Simulation summary

Compound	Symmetry	System	Functional	Remark	Result	measured
rock-salt aluminum nitride	-	-	DFT-PBEsol	-	static k value 18.4	AlN (P63mc): static permittivity 8.9
H1 Ir1 S1 Se1	#160	-	PBE0	-	V/N 18.6 Å³/atom	-
tungsten monohydride	#194	-4.5% biaxial strain parallel to (0001), zero out-of-plane strain	MACE-MPA-0 (machine-learned potential)	without LO-TO splitting	highest-frequency Γ mode without LO–TO splitting 1379 cm⁻¹	-
Au2 Ni1 Sr1	#160	-	DFT (LDA)	without LO-TO splitting	highest-frequency Γ mode without LO–TO splitting 209 cm⁻¹	-
NiSe6IBr	P1	-	MS1	doubtful: it includes the strain energy of another functional's geometry	formation energy referenced to the P-1 phases of NiSe6Br2 and NiSe6I2 0.710 meV per atom	-
Ba1 Br6 Cs1 K1 Mn1	#156	-	DFT-PBEsol	-	V/N 38.8 Å³/atom	-
SnTiGe2Te2	P4mm	+2.4% uniaxial strain along [001], other dimensions held	DFT (LDA)	without LO-TO splitting	highest-frequency Γ mode without LO–TO splitting 206 cm⁻¹	-
4H-SnS2	P63mc	+3% biaxial strain in the (0001) plane	r2SCAN+D3(BJ)	-	total energy per atom referenced to zero strain 19.25 meV per atom; mean in-plane stress σ∥ (positive = tensile) 4.318 GPa	-
Mg1 Pb4 S5	#71	-	DFT (LDA)	-	V/N 23.6 Å³/atom	-
Ag3 Na1 S4 Zr1	#215	-	MACE-MPA-0 (machine-learned potential)	-	V/N 26.1 Å³/atom	-
Pt1 Sb1 Sr1	#187	-	DFT-r2SCAN	doubtful: two programs disagree under PBEsol	phonon-limited basal-plane resistivity at room temperature 18.66 μΩ·cm; 300 K lattice-scattering resistivity along c 106.1 μΩ·cm; electron-phonon coupling strength λ 0.529	-
Cl2 K1	#139	-	DFT-HSE06	-	calculated bandgap energy 3.75 eV	-